DFT results

The (110) surface of Tl2ZrBr6 (space group C2/m) (11.9 Å film) was studied in LAK (remark: doubtful: the cells may differ in a second way, such as a distortion that only some of them made, so their differences needn't come from the stated change), where its valence band maximum below the vacuum level equals 7.18 eV.
Within HSE06+D3, a 2D slab of ordered In0.5Ga0.5Se (space group Pmma) (thickness of 2 layers) is found to have a valence band maximum below the vacuum level of 6.09 eV.
The (11-20) surface of Cd2ZnS2Te (space group P3m1) (8.3 Å film) was studied in r²SCAN+D3(BJ), where its valence band maximum below the vacuum level equals 5.66 eV.
Within DFT (r2SCAN), a Sr2AlGeP(010) slab (space group P21/m) (8.5 Å thick film) is found to have a valence band maximum below the vacuum level of 2.88 eV.
a Pb4SnSSe4(010) slab (space group C2/m) (8.5 Å thick film) was studied in vdW-DF3-opt1, where its valence band maximum below the vacuum level equals 4.67 eV.
a Cs2SnCl2I2(100) slab (space group I4/mmm) (5.5 Å thick film) was studied in DFT (PBEsol), where its valence band maximum below the vacuum level equals 5.07 eV.
Within DFT (r2SCAN), a VNbO4(001) slab (space group C2/m) (6.2 Å thick film) is found to have a valence band maximum below the vacuum level of 4.27 eV.
Within hybrid DFT (HSE06), a 2D slab of Ge2Sb4STe7 (space group Pm) (number of layers: 1) (remark: doubtful) is found to have a valence band maximum below the vacuum level of 5.81 eV.